DFT results

At the HSE06 hybrid DFT level, GaPN2 (Pc) shows an E_form of -0.35 eV per atom.